First-principles data

[Si(C<sub>2</sub>O<sub>4</sub>)<sub>2</sub>(OH)(H<sub>2</sub>O)]- in aqueous media, octahedral, singlet, ligand bound by 4 carboxyl O; ligand, in any protonation state: oxalate; ωB97M-V/SMD//B3LYP-D4 with no outer waters; orbital energy of the HOMO -10.388 eV; ε<sub>LUMO</sub> (orbital may be diffuse) 0.553 eV; ΔG<sub>solv</sub> (implicit solvent) -280.8 kJ mol⁻¹; molecular dipole moment referenced to the center of mass 12.45 D
[SbF<sub>4</sub>(H<sub>2</sub>O)]- in aqueous media, five-coordinate, distorted square pyramid, S = 0; ωB97M-V/SMD//B3LYP-D4 with no outer waters; orbital energy of the HOMO -9.657 eV; ε<sub>LUMO</sub> (orbital may be diffuse) 1.053 eV; ΔG<sub>solv</sub> (implicit solvent) -302.2 kJ mol⁻¹; molecular dipole moment referenced to the center of mass 9.25 D
[Zn(CHO<sub>2</sub>)(H<sub>2</sub>O)<sub>5</sub>]⁺ cation in water, octahedral, singlet, ligand bound by 1 carboxyl O; ligand, in any protonation state: formate; ωB97M-V/SMD//B3LYP-D4 with no outer waters; orbital energy of the HOMO -10.442 eV; ε<sub>LUMO</sub> (orbital may be diffuse) 0.414 eV; ΔG<sub>solv</sub> (implicit solvent) -354.2 kJ mol⁻¹; molecular dipole moment referenced to the center of mass 13.80 D
aqueous [NbOCl(OH)4]²⁻, distorted octahedral, singlet; ωB97M-V/SMD//B3LYP-D4 with no outer waters; orbital energy of the HOMO -9.345 eV; ε<sub>LUMO</sub> (orbital may be diffuse) 0.837 eV; ΔG<sub>solv</sub> (implicit solvent) -832.6 kJ mol⁻¹; molecular dipole moment referenced to the center of mass 2.68 D
aqueous [WO(C4H4O5)(OH)2], distorted octahedral, singlet, ligand bound by 1 alcohol O and 2 carboxyl O, protonated at carboxyl O; ligand, in any protonation state: L-malate; ωB97M-V/SMD//B3LYP-D4 with no outer waters; orbital energy of the HOMO -10.378 eV; ε<sub>LUMO</sub> (orbital may be diffuse) -0.070 eV; ΔG<sub>solv</sub> (implicit solvent) -124.8 kJ mol⁻¹; total dipole μ<sub>tot</sub> 12.35 D
aqueous C2H5O7P2³⁻, singlet, closed by a hydrogen bond from an acidic OH to another of its oxygens, protonated at alcohol O and phosphoryl O; ligand, in any protonation state: 1-hydroxyethane-1,1-diphosphonate; ωB97M-V/SMD//B3LYP-D4 with no outer waters; orbital energy of the HOMO -8.967 eV; ε<sub>LUMO</sub> (orbital may be diffuse) 1.136 eV; ΔG<sub>solv</sub> (implicit solvent) -1760.9 kJ mol⁻¹; molecular dipole moment referenced to the center of mass 5.48 D
aqueous [ZrF(H<sub>2</sub>O)<sub>7</sub>]³⁺ ion, dodecahedral geometry, singlet state; ωB97M-V/SMD//B3LYP-D4 with no outer waters; orbital energy of the HOMO -12.962 eV; ε<sub>LUMO</sub> (orbital may be diffuse) 0.233 eV; ΔG<sub>solv</sub> (implicit solvent) -1958.4 kJ mol⁻¹; molecular dipole moment referenced to the center of mass 14.78 D
[Hf(HPO<sub>4</sub>)(OH)<sub>3</sub>(H<sub>2</sub>O)<sub>2</sub>]- in aqueous media, distorted octahedral, singlet, ligand bound by 1 phosphoryl O, protonated at phosphoryl O; ligand, in any protonation state: phosphate; ωB97M-V/SMD//B3LYP-D4 with no outer waters; orbital energy of the HOMO -9.945 eV; ε<sub>LUMO</sub> (orbital may be diffuse) 0.719 eV; ΔG<sub>solv</sub> (implicit solvent) -349.9 kJ mol⁻¹; molecular dipole moment referenced to the center of mass 10.07 D
[Ru(C<sub>2</sub>H<sub>3</sub>O<sub>2</sub>)<sub>2</sub>(H<sub>2</sub>O)<sub>4</sub>]⁺ cation in water, octahedral, doublet, ligand bound by 2 carboxyl O; ligand, in any protonation state: acetate; ωB97M-V/SMD//B3LYP-D4 with no outer waters; orbital energy of the HOMO -9.615 eV; ε<sub>LUMO</sub> (orbital may be diffuse) -1.156 eV; ΔG<sub>solv</sub> (implicit solvent) -343.4 kJ mol⁻¹; molecular dipole moment referenced to the center of mass 14.59 D
[TiO(CH<sub>4</sub>N<sub>2</sub>O)(OH)<sub>2</sub>(H<sub>2</sub>O)<sub>2</sub>] in aqueous solution, distorted octahedral, singlet, ligand bound by 1 carbonyl O; ligand, in any protonation state: urea; ωB97M-V/SMD//B3LYP-D4 with no outer waters; orbital energy of the HOMO -10.287 eV; ε<sub>LUMO</sub> (orbital may be diffuse) 0.641 eV; ΔG<sub>solv</sub> (implicit solvent) -218.8 kJ mol⁻¹; total dipole μ<sub>tot</sub> 17.24 D
[Cd(NO<sub>3</sub>)(OH)(H<sub>2</sub>O)<sub>4</sub>] in aqueous solution, distorted octahedral, singlet, ligand bound by 1 O; ligand, in any protonation state: nitrate; ωB97M-V/SMD//B3LYP-D4 with no outer waters; orbital energy of the HOMO -10.189 eV; ε<sub>LUMO</sub> (orbital may be diffuse) 0.435 eV; ΔG<sub>solv</sub> (implicit solvent) -187.1 kJ mol⁻¹; total dipole μ<sub>tot</sub> 18.18 D
[Hf(C<sub>3</sub>H<sub>4</sub>O<sub>3</sub>)(OH)<sub>2</sub>(H<sub>2</sub>O)<sub>3</sub>] in aqueous solution, pentagonal bipyramidal, singlet, ligand bound by 1 alcohol O and 1 carboxyl O; ligand, in any protonation state: L-lactate; ωB97M-V/SMD//B3LYP-D4 with no outer waters; orbital energy of the HOMO -9.600 eV; ε<sub>LUMO</sub> (orbital may be diffuse) 0.618 eV; ΔG<sub>solv</sub> (implicit solvent) -208.3 kJ mol⁻¹; total dipole μ<sub>tot</sub> 15.59 D
[CrCl(OH)(H<sub>2</sub>O)<sub>4</sub>]⁺ cation in water, octahedral quartet, three unpaired electrons; ωB97M-V/SMD//B3LYP-D4 with no outer waters; orbital energy of the HOMO -10.113 eV; ε<sub>LUMO</sub> (orbital may be diffuse) 0.069 eV; ΔG<sub>solv</sub> (implicit solvent) -397.2 kJ mol⁻¹; molecular dipole moment referenced to the center of mass 14.62 D
[Ru(C<sub>2</sub>H<sub>4</sub>NO<sub>2</sub>)(H<sub>2</sub>O)<sub>4</sub>]⁺ cation in water, octahedral, singlet, ligand bound by 1 amine N and 1 carboxyl O; ligand, in any protonation state: glycinate; ωB97M-V/SMD//B3LYP-D4 with no outer waters; orbital energy of the HOMO -7.854 eV; ε<sub>LUMO</sub> (orbital may be diffuse) 0.475 eV; ΔG<sub>solv</sub> (implicit solvent) -419.3 kJ mol⁻¹; molecular dipole moment referenced to the center of mass 19.16 D
[PbCl(OH)(H<sub>2</sub>O)<sub>2</sub>] in aqueous solution, four-coordinate seesaw, total spin 0; ωB97M-V/SMD//B3LYP-D4 with no outer waters; orbital energy of the HOMO -9.327 eV; ε<sub>LUMO</sub> (orbital may be diffuse) 0.708 eV; ΔG<sub>solv</sub> (implicit solvent) -154.9 kJ mol⁻¹; total dipole μ<sub>tot</sub> 10.52 D
[TiO(C<sub>2</sub>H<sub>3</sub>O<sub>2</sub>)(OH)<sub>3</sub>(H<sub>2</sub>O)]²⁻ in aqueous solution, distorted octahedral, singlet, ligand bound by 1 carboxyl O; ligand, in any protonation state: acetate; ωB97M-V/SMD//B3LYP-D4 with no outer waters; orbital energy of the HOMO -9.631 eV; ε<sub>LUMO</sub> (orbital may be diffuse) 0.931 eV; ΔG<sub>solv</sub> (implicit solvent) -904.6 kJ mol⁻¹; molecular dipole moment referenced to the center of mass 14.73 D
[Au(C<sub>2</sub>H<sub>7</sub>NO)(H<sub>2</sub>O)]⁺ cation in water, linear, singlet, ligand bound by 1 amine N, protonated at alcohol O; ligand, in any protonation state: ethanolamine; ωB97M-V/SMD//B3LYP-D4 with no outer waters; orbital energy of the HOMO -9.958 eV; ε<sub>LUMO</sub> (orbital may be diffuse) 0.637 eV; ΔG<sub>solv</sub> (implicit solvent) -274.0 kJ mol⁻¹; molecular dipole moment referenced to the center of mass 3.53 D
[NiBr(H<sub>2</sub>O)<sub>5</sub>]⁺ cation in water, octahedral, spin multiplicity 3; ωB97M-V/SMD//B3LYP-D4 with no outer waters; orbital energy of the HOMO -9.359 eV; ε<sub>LUMO</sub> (orbital may be diffuse) 0.457 eV; ΔG<sub>solv</sub> (implicit solvent) -349.6 kJ mol⁻¹; molecular dipole moment referenced to the center of mass 12.48 D
[ZrCl(OH)<sub>4</sub>(H<sub>2</sub>O)]- in aqueous media, distorted octahedral singlet complex; ωB97M-V/SMD//B3LYP-D4 with no outer waters; orbital energy of the HOMO -9.603 eV; ε<sub>LUMO</sub> (orbital may be diffuse) 0.649 eV; ΔG<sub>solv</sub> (implicit solvent) -316.8 kJ mol⁻¹; molecular dipole moment referenced to the center of mass 8.05 D
[Ca(HO<sub>2</sub>)(H<sub>2</sub>O)<sub>6</sub>]⁺ cation in water, distorted dodecahedral, singlet, ligand bound by 1 O and 1 OH, protonated at coordinated O; ligand, in any protonation state: peroxide; ωB97M-V/SMD//B3LYP-D4 with no outer waters; orbital energy of the HOMO -9.054 eV; ε<sub>LUMO</sub> (orbital may be diffuse) 0.406 eV; ΔG<sub>solv</sub> (implicit solvent) -401.0 kJ mol⁻¹; molecular dipole moment referenced to the center of mass 13.57 D
aqueous C3H4N2, singlet, protonated at ring N; ligand, in any protonation state: imidazole; ωB97M-V/SMD//B3LYP-D4 with no outer waters; orbital energy of the HOMO -8.855 eV; ε<sub>LUMO</sub> (orbital may be diffuse) 1.302 eV; ΔG<sub>solv</sub> (implicit solvent) -39.2 kJ mol⁻¹; total dipole μ<sub>tot</sub> 5.42 D
[MoCl<sub>2</sub>(OH)<sub>3</sub>(H<sub>2</sub>O)]- in aqueous media, distorted octahedral, triplet; ωB97M-V/SMD//B3LYP-D4 with no outer waters; orbital energy of the HOMO -8.244 eV; ε<sub>LUMO</sub> (orbital may be diffuse) 0.525 eV; ΔG<sub>solv</sub> (implicit solvent) -273.2 kJ mol⁻¹; molecular dipole moment referenced to the center of mass 6.30 D
aqueous [Ni(NH3)3(H2O)3]²⁺, octahedral, triplet; ωB97M-V/SMD//B3LYP-D4 with no outer waters; orbital energy of the HOMO -10.092 eV; ε<sub>LUMO</sub> (orbital may be diffuse) 0.533 eV; ΔG<sub>solv</sub> (implicit solvent) -847.9 kJ mol⁻¹; molecular dipole moment referenced to the center of mass 4.04 D
[Si(C<sub>3</sub>H<sub>3</sub>O<sub>4</sub>)(OH)<sub>3</sub>] in aqueous solution, tetrahedral, singlet, ligand bound by 1 carboxyl O, protonated at carboxyl O; ligand, in any protonation state: malonate; ωB97M-V/SMD//B3LYP-D4 with no outer waters; orbital energy of the HOMO -11.039 eV; ε<sub>LUMO</sub> (orbital may be diffuse) 0.612 eV; ΔG<sub>solv</sub> (implicit solvent) -90.3 kJ mol⁻¹; total dipole μ<sub>tot</sub> 4.67 D
C<sub>5</sub>H<sub>8</sub>NO<sub>4</sub>⁻(aq), singlet, protonated at amine N; ligand, in any protonation state: L-glutamate; ωB97M-V/SMD//B3LYP-D4 with no outer waters; orbital energy of the HOMO -9.617 eV; ε<sub>LUMO</sub> (orbital may be diffuse) 1.042 eV; ΔG<sub>solv</sub> (implicit solvent) -338.0 kJ mol⁻¹; molecular dipole moment referenced to the center of mass 12.78 D
[WOF<sub>4</sub>(H<sub>2</sub>O)] in aqueous solution, distorted octahedral singlet complex; ωB97M-V/SMD//B3LYP-D4 with no outer waters; orbital energy of the HOMO -12.825 eV; ε<sub>LUMO</sub> (orbital may be diffuse) -1.131 eV; ΔG<sub>solv</sub> (implicit solvent) -59.8 kJ mol⁻¹; total dipole μ<sub>tot</sub> 6.41 D
[Co(HO<sub>2</sub>)(H<sub>2</sub>O<sub>2</sub>)(O<sub>2</sub>)(H<sub>2</sub>O)<sub>3</sub>] in aqueous solution, octahedral, quintet, ligand bound by 2 O and 1 OH, protonated at O ×2 and coordinated O; ligand, in any protonation state: peroxide; ωB97M-V/SMD//B3LYP-D4 with no outer waters (remark: a ligand is largely a radical, so the oxidation state is only formal); orbital energy of the HOMO -8.727 eV; ε<sub>LUMO</sub> (orbital may be diffuse) 0.123 eV; ΔG<sub>solv</sub> (implicit solvent) -184.2 kJ mol⁻¹; total dipole μ<sub>tot</sub> 12.41 D
aqueous [In(S2O3)(H2O)5]⁺, octahedral, singlet, ligand bound by 1 S; ligand, in any protonation state: thiosulfate; ωB97M-V/SMD//B3LYP-D4 with no outer waters; orbital energy of the HOMO -9.489 eV; ε<sub>LUMO</sub> (orbital may be diffuse) -0.062 eV; ΔG<sub>solv</sub> (implicit solvent) -591.8 kJ mol⁻¹; molecular dipole moment referenced to the center of mass 32.49 D
aqueous [Si(OH)4], tetrahedral, singlet; ωB97M-V/SMD//B3LYP-D4 with no outer waters; orbital energy of the HOMO -11.396 eV; ε<sub>LUMO</sub> (orbital may be diffuse) 0.559 eV; ΔG<sub>solv</sub> (implicit solvent) -68.9 kJ mol⁻¹; total dipole μ<sub>tot</sub> 0.03 D
[SiO(C<sub>2</sub>H<sub>5</sub>O<sub>2</sub>)(OH)<sub>2</sub>]- in aqueous media, tetrahedral, singlet, ligand bound by 1 alcohol O, protonated at alcohol O; ligand, in any protonation state: ethylene glycol; ωB97M-V/SMD//B3LYP-D4 with no outer waters; orbital energy of the HOMO -9.417 eV; ε<sub>LUMO</sub> (orbital may be diffuse) 0.852 eV; ΔG<sub>solv</sub> (implicit solvent) -296.5 kJ mol⁻¹; molecular dipole moment referenced to the center of mass 8.10 D
aqueous [Co(C4H2O4)(H2O)5], octahedral, quartet, ligand bound by 1 carboxyl O; ligand, in any protonation state: maleate; ωB97M-V/SMD//B3LYP-D4 with no outer waters; orbital energy of the HOMO -9.547 eV; ε<sub>LUMO</sub> (orbital may be diffuse) 0.593 eV; ΔG<sub>solv</sub> (implicit solvent) -217.5 kJ mol⁻¹; total dipole μ<sub>tot</sub> 16.74 D
[MnCl<sub>3</sub>(H<sub>2</sub>O)<sub>3</sub>] in aqueous solution, octahedral, S = 2; ωB97M-V/SMD//B3LYP-D4 with no outer waters; orbital energy of the HOMO -9.973 eV; ε<sub>LUMO</sub> (orbital may be diffuse) -2.328 eV; ΔG<sub>solv</sub> (implicit solvent) -132.1 kJ mol⁻¹; total dipole μ<sub>tot</sub> 12.80 D